Calculated properties

In2 S3 Si1 (P-1, No. 2) | r²SCAN+rVV10 shifted to the HSE06 gap | theoretical onset above band gap 0.51 eV | onset of direct absorption at 10 per μm 1.90 eV | direct absorption at 589 nm 15 per μm | efficiency of an ideal solar cell 0.5 μm thick by direct absorption 23.2 %
Ac1 O3 Pt1 Rb1 (C2/m, No. 12) | r²SCAN shifted to the HSE06 gap | theoretical onset above band gap 1.43 eV | onset of direct absorption at 10 per μm 3.83 eV | direct absorption at 589 nm 0.00 per μm | efficiency of an ideal solar cell 0.5 μm thick by direct absorption 1.0 %
CoIrF6 (R-3) | r²SCAN+U shifted to the HSE06 gap | theoretical onset above band gap 0.08 eV | onset of direct absorption at 10 per μm 2.33 eV | direct absorption at 589 nm 9.1 per μm | efficiency of an ideal solar cell 0.5 μm thick by direct absorption 17.5 %
CoMoF6 (R-3) | r²SCAN+U shifted to the HSE06 gap | theoretical onset above band gap 0.77 eV | onset of direct absorption at 10 per μm 5.49 eV | direct absorption at 589 nm 0.031 per μm | efficiency of an ideal solar cell 0.5 μm thick by direct absorption 7.8 %
Fr1 Gd1 Po2 (R-3m, No. 166) | r²SCAN+rVV10 shifted to the HSE06 gap | theoretical onset above band gap 0.32 eV | onset of direct absorption at 10 per μm 2.45 eV | direct absorption at 589 nm 2.1 per μm | efficiency of an ideal solar cell 0.5 μm thick by direct absorption 20.5 %
Ba1 Na2 Te4 Th1 (P2/m, No. 10) | r²SCAN+rVV10 shifted to the HSE06 gap | theoretical onset above band gap 0.78 eV | onset of direct absorption at 10 per μm 2.77 eV | direct absorption at 589 nm 0.19 per μm | efficiency of an ideal solar cell 0.5 μm thick by direct absorption 10.3 %
FrK2Ag3Bi2 (R-3m) | r²SCAN shifted to the HSE06 gap + spin-orbit coupling | theoretical onset above band gap 0.13 eV | onset of direct absorption at 10 per μm 1.79 eV | direct absorption at 589 nm 30 per μm | efficiency of an ideal solar cell 0.5 μm thick by direct absorption 28.4 %
C32H18F4 (P-1, No. 2) | r²SCAN+rVV10 shifted to the HSE06 gap | theoretical onset above band gap 0.16 eV | onset of direct absorption at 10 per μm 2.82 eV | direct absorption at 589 nm 0.00 per μm | efficiency of an ideal solar cell 0.5 μm thick by direct absorption 7.5 %
N4 Pr2 W1 (Fddd, No. 70) | r²SCAN shifted to the HSE06 gap (remark: 4f levels left out) | theoretical onset above band gap 0.40 eV | onset of direct absorption at 10 per μm 3.47 eV | direct absorption at 589 nm 0.00 per μm | efficiency of an ideal solar cell 0.5 μm thick by direct absorption 10.0 %
Gd2SnI2 (P-3m1) | r²SCAN+rVV10 shifted to the HSE06 gap | theoretical onset above band gap 0.49 eV | onset of direct absorption at 10 per μm 0.78 eV | direct absorption at 589 nm 22 per μm | efficiency of an ideal solar cell 0.5 μm thick by direct absorption 1.7 %
Chevrel-phase MgMo3Se4 (P-1, No. 2) | r²SCAN shifted to the HSE06 gap | theoretical onset above band gap 0.13 eV | onset of direct absorption at 10 per μm 2.14 eV | direct absorption at 589 nm 6.8 per μm | efficiency of an ideal solar cell 0.5 μm thick by direct absorption 19.9 %
Mn2 O7 Zn3 (Cmc2_1, No. 36) | r²SCAN+U shifted to the HSE06 gap | theoretical onset above band gap 0.45 eV | onset of direct absorption at 10 per μm 2.74 eV | direct absorption at 589 nm 0.11 per μm | efficiency of an ideal solar cell 0.5 μm thick by direct absorption 12.5 %
Rb4La3UTe8 (R-3m) | r²SCAN+rVV10 shifted to the HSE06 gap | theoretical onset above band gap 0.05 eV | onset of direct absorption at 10 per μm 3.41 eV | direct absorption at 589 nm 2.1 per μm | efficiency of an ideal solar cell 0.5 μm thick by direct absorption 26.3 %
Cl8 Ge2 K1 V1 (P-1, No. 2) | r²SCAN+U+rVV10 shifted to the HSE06 gap | theoretical onset above band gap 0.26 eV | onset of direct absorption at 10 per μm 4.18 eV | direct absorption at 589 nm 0.00 per μm | efficiency of an ideal solar cell 0.5 μm thick by direct absorption 9.5 %
Au1 La1 O1 S1 (Cmme, No. 67) | r²SCAN shifted to the HSE06 gap | theoretical onset above band gap 0.13 eV | onset of direct absorption at 10 per μm 2.82 eV | direct absorption at 589 nm 3.6 per μm | efficiency of an ideal solar cell 0.5 μm thick by direct absorption 25.1 %
NaLiTb2Se4 (Imma) | r²SCAN shifted to the HSE06 gap (remark: 4f levels left out) | theoretical onset above band gap 0.75 eV | onset of direct absorption at 10 per μm 3.45 eV | direct absorption at 589 nm 0.00 per μm | efficiency of an ideal solar cell 0.5 μm thick by direct absorption 5.7 %